At the DFT (LDA) level, Mg3Zn3GaAl3O12 in Cm shows a calculated E_gap of 2.36 eV. According to DFT (LDA), the neutral point defect Vac_Nb in VNbC2 in P-6m2, no. 187 (36-atom simulation cell) has a DOS within ~0.4 eV of EF of 0.685 states/eV per atom.